Computed values

DFT-PBE gives the Si_{N} defect (site 1 of 3) in Al1 In1 N6 Sc4 in C2, no. 5 (on 1 of 24 sublattice sites) a lattice constant a of 5.542 angstrom, a cell length b of 9.678 angstrom, a cell length c of 5.545 angstrom, a mean dopant-site bond length (CN = 6) of 2.510 angstrom and a ΔV/V (per-atom volumes) of 3.867 %.
DFT-PBE predicts that Ge3 Se3 Sn2 Te2 in Cm, no. 8 has a theoretical ε(lowest unoccupied) − ε(highest occupied) of 0.146 eV.
DFT-PBEsol gives the (010) face of Ge1 O4 Si1 in Cmmm, no. 65 (15.3 Å thick) an electron affinity of 5.38 eV.
PET-OMat-S (machine-learned potential) predicts that Ba1 Ca1 Re1 S6 Sr1 in I-4, no. 82 has an E_form of -1.21 eV atom⁻¹.
PET-OMAD-S (machine-learned potential) gives the (11-20) surface of BaSi2 in P6/mmm (8.2 Å film) a surface energy γ of 0.47 J/m^2.
DFT (LDA) predicts that the O_{N} defect (next to 4 Sc) in In1 N3 Sc2 in P3m1, no. 156 (16.7% O-doped) has a lattice constant a of 3.452 angstrom, a cell length c of 8.309 angstrom, a mean dopant-site bond length (CN = 4) of 2.098 angstrom and a ΔV/V (per-atom volumes) of 0.138 %.
In experiments on Ag (Fm-3m), the mean surface energy is 1.14 J/m² (crystal-vapor). DFT-PBEsol predicts that the (11-20) surface of hcp Ag in P63/mmc (8.6 Å film) has a surface energy γ of 1.17 J/m^2.
MACE-MPA-0 (machine-learned potential) predicts that Al2 Ga2 N1 P1 Sb2 in P2, no. 3 has an E_form of -0.22 eV atom⁻¹.
r2SCAN+D3(BJ) gives an isolated sheet of In2 S1 Se1 in P-3m1, no. 164 (N = 2 layers) an electron affinity of 4.62 eV.
DFT-PBEsol gives D023 zirconium trialuminide in I4/mmm, no. 139 an electronic DOS in a window of about ±0.2 eV centered on the Fermi energy of 0.267 states/eV per atom.
DFT-PBE gives the neutral O_{i} defect in Nb1 S3 Se1 W1 in P3m1, no. 156 (periodic cell with 24 atoms) an electronic DOS in a window of about ±0.4 eV centered on the Fermi energy of 0.224 states/eV per atom.
HSE06@PBE predicts that La4 O4 S1 Se1 in P2/m, no. 10 has a theoretical band gap of 3.97 eV.